{"formula": "Al5Ir", "sg": "#140", "xc": "PBE", "volume [Å³/atom]": 16.9}
{"formula": "ordered K0.5Na0.5CdP", "sg": "#58", "xc": "r2SCAN", "density ρ [g/cm^3]": 3.78, "ΔE vs. competing phases [meV atom⁻¹]": 46, "cohesive energy per atom [eV atom⁻¹]": 2.23}
{"formula": "Mo2SSi", "sg": "#187", "xc": "PBE", "elastic shear modulus [GPa]": 114, "E-modulus [GPa]": 288}
{"formula": "Bi4NiPb2", "sg": "#139", "xc": "r2SCAN", "magnetic moment [μB/atom]": 0.00}
{"formula": "Mg4N5Re", "sg": "#79", "xc": "DD-r²SCANH with spin-orbit coupling", "theoretical electronic band gap [eV]": 2.21}
{"formula": "F13Fe4Tl3", "sg": "#139", "xc": "r2SCAN", "theoretical electronic band gap [eV]": 0.00}
{"formula": "Lu3O4F", "sg": "R-3m", "xc": "HSE06", "theoretical electronic band gap [eV]": 5.34}
{"formula": "GaOsSc2", "sg": "#225", "xc": "r2SCAN", "density ρ [g/cm^3]": 8.39, "ΔE vs. competing phases [meV atom⁻¹]": 63, "cohesive energy per atom [eV atom⁻¹]": 5.33, "electronic density of states at the Fermi level N(EF) [per eV per atom]": 0.48}